Calculated properties

| formula | space group | theory | remark | formation enthalpy [eV/atom] |
|---|---|---|---|---|
| WTeO<sub>6</sub> | P4/mmm | DFT (PBE) | doubtful: it includes the strain energy of another functional's geometry | -1.37 |
| La<sub>4</sub>P<sub>2</sub>O<sub>3</sub> | P-6m2 | SevenNet-0+D3(BJ) (machine-learned potential) | - | -2.48 |